DFT results

As measured, TiN (Fm-3m) has a formation enthalpy of -80 kcal/mol (298 K). Within DFT (PBE), titanium nitride (TiN) is found to have a formation energy of -1.70 eV/atom.